According to DFT-r2SCAN, Ta3C2 [R-3m] has a magnetic moment of 0.00 μB per atom.
According to r2SCAN+D4, monoclinic tungstic oxide [No. 11] has a magnetic moment of 0.00 μB per atom.